Computed values

formula & symmetry & functional & result \\
\hline
Rh2 S4 Ti1 & C2/m & r²SCAN & stiffness coefficient c44 51.3 GPa; stiffness coefficient c55 46.7 GPa; stiffness coefficient c66 76.9 GPa; stiffness coefficient c15 -18.8 GPa; stiffness coefficient c25 -9.5 GPa; stiffness coefficient c35 -8.8 GPa \\
Ga1 Sb1 Se5 Sr2 & Cmc2_1 & r2SCAN+rVV10 & stiffness coefficient c44 18.7 GPa; stiffness coefficient c55 37.3 GPa; stiffness coefficient c66 27.0 GPa \\